Simulation summary

Task: estimate the diffusion Monte Carlo on cohesion (with LDA's fixed nodes) result for Cs4BSe2I3 [C2/m].
Answer: cohesive energy E_coh from diffusion quantum Monte Carlo 3.21 eV per atom

Q: What does HSE06 give for cubic Ra2CmNbO6 [Fm-3m]?
A: The computed minimum direct energy gap is 3.64 eV.

Q: What does PBE give for orthorhombic LaPt [Cmcm]?
A: The shear modulus μ is 22.2 GPa and the tensile modulus is 61 GPa.

Q: What does r2SCAN+rVV10 give for (NH4)2MnCl6 [I4/m]?
A: The mass density is 2.24 g/cm3, the signed distance to the hull of all other phases (positive above) is -45 meV/atom and the cohesive energy is 3.22 eV per atom.

Q: What does r2SCAN give for Gd2MgSiO6 [P21/c]?
A: The average volume per atom is 10.5 Å³ per atom.

Task: estimate the r2SCAN+U result for orthorhombic MnCrGeO6 [Amm2].
Answer: maximum local magnetic moment 2.59 μ_B, magnetisation μ0M 0.28 T, absolute spin polarisation at the Fermi level 100 % and min(E_non-FM) − EFM -7 meV per magnetic atom

Q: What does r2SCAN+rVV10 give for orthorhombic CsMnBr2Cl3 [Imma]?
A: The net magnetization is 0.00 Bohr magnetons per atom.

Q: What does PBEsol+U+V (U and V by linear response) give for Mn2CrF6 [P42/mnm] (element: Cr)?
A: The band gap calculated with PBEsol+U+V is 2.93 eV.